Calculated properties

Within ωB97M-V//ωB97X-D3(BJ), the gas-phase abstraction reaction of H atoms with Ta(CH₃)₃Cl₂ to give Ta(CH₂)(CH₃)₂Cl₂ and H₂ (remark: this method missed its lab check on activation energies) is found to have an activation enthalpy at 298 K relative to the separated reactants on the doublet surface of 28.7 kJ/mol.

Within ωB97M-V//ωB97X-D3(BJ), the protonolysis reaction IrCl(CO)₃(g) + HI(g) → IrI(CO)₃(g) + HCl(g) (remark: this method missed its lab check on activation energies) is found to have an activation enthalpy ΔH‡ at 298 K for the singlet pathway from isolated reactants of 23.8 kJ/mol.

the gas-phase protolysis Ga(CH3)2Cl + HCl → Ga(CH3)Cl2 + CH4 was studied in PBE0-D3(BJ)//ωB97X-D3(BJ) (remark: the same calculation in ωB97M-V missed its lab check on activation energies), where its activation enthalpy ΔH‡ at 298 K for the singlet pathway from isolated reactants equals 24.7 kJ/mol.

the gas-phase abstraction reaction of O atoms with In(CH₃)₃ to give In(CH₂)(CH₃)₂ and OH was studied in CCSD(T)//ωB97X-D3(BJ) (remark: the same calculation in ωB97M-V missed its lab check on activation energies; the saddle lies below the separated products; its basis overbinds saddles with such heavy atoms, so the barrier is probably too low), where its H(TS) − H(separated reactants) at 298 K on the triplet (S = 1) surface equals -50.3 kJ/mol.

Within PW6B95-D3(BJ)//ωB97X-D3(BJ), the protonolysis reaction Ta(CH₃O)₃Cl₂(g) + CH₃OH(g) → Ta(CH₃O)₄Cl(g) + HCl(g) (remark: the same calculation in ωB97M-V missed its lab check on activation energies; the saddle lies below the separated products) is found to have an activation enthalpy ΔH‡ at 298 K for the singlet pathway from isolated reactants of -2.2 kJ/mol.

the gas-phase protolysis Ru(Me-amd)2(CO)2 + CH3OH → Ru(Me-amd)(CH3O)(CO)2 + HMe-amd (HMe-amd: N,N'-dimethylacetamidine, Me-amd: N,N'-dimethylacetamidinate) was studied in ωB97M-V//ωB97X-D3(BJ) (remark: this method missed its lab check on activation energies; the saddle lies below the separated products), where its activation enthalpy ΔH‡ at 298 K for the singlet pathway from isolated reactants equals 29.5 kJ/mol.

the gas-phase silylation Cu(hfac)(cod) + SiH4 → Cu(SiH3)(cod) + Hhfac (Hhfac: hexafluoroacetylacetone (enol), cod: 1,5-cyclooctadiene, hfac: hexafluoroacetylacetonate) was studied in PW6B95-D3(BJ)//ωB97X-D3(BJ) (remark: not checked against measurements; the saddle lies below the separated products), where its activation enthalpy ΔH‡ at 298 K for the singlet pathway from isolated reactants equals 120.0 kJ/mol.

MoCl₄ + Si₂Cl₆ → Mo(SiCl₃)Cl₃ + SiCl₄ (silylation, gas phase) was studied in PW6B95-D3(BJ)//ωB97X-D3(BJ) (remark: not checked against measurements), where its H(TS) − H(separated reactants) at 298 K on the triplet (S = 1) surface equals 148.5 kJ/mol.